Calculated properties

compound & case & theory & remark & result \\
\hline
thermal ALD of TiSi2 on Si-terminated C49-TiSi2(021) (axes a < c < b) from TiI4, then SiHCl3, then H2 & doses: 10 Pa for 2 s then 100 Pa for 10 s then 100 Pa for 10 s, with 5 s purges & a mean-field microkinetic model on RPBE//rev-vdW-DF2 (worse than guessing on published processes) & this model missed its lab check; some by-products' volatility is assumed; saturation is unsure, as dense layers rebuild the surface; etching; that may be false, as this functional puts deposition too far uphill & net Si growth per cycle (400 °C) -0.30 atoms/nm²; net Ti growth per cycle (400 °C) -0.15 atoms/nm² \\
Ti(N(CH3)2)4/Si2H6 thermal ALD of Ti5Si3 on Si/Ti-terminated Ti5Si3(0001) & doses: 10 Pa for 2 s then 100 Pa for 10 s, with 5 s purges & a mean-field microkinetic model on RPBE//rev-vdW-DF2 (worse than guessing on published processes) & this model missed its lab check; the model has no sink for the precursor's carbon, so any that stays limits growth; no growth of Ti5Si3; that may be false, as this functional puts deposition too far uphill & net Si growth per cycle (100 °C) 0.00 atoms/nm²; net Ti growth per cycle (100 °C) 0.00 atoms/nm²; net Si growth per cycle (200 °C) 0.00 atoms/nm²; net Ti growth per cycle (200 °C) 0.00 atoms/nm²; net Si growth per cycle (300 °C) 0.00 atoms/nm²; net Ti growth per cycle (300 °C) 0.00 atoms/nm² \\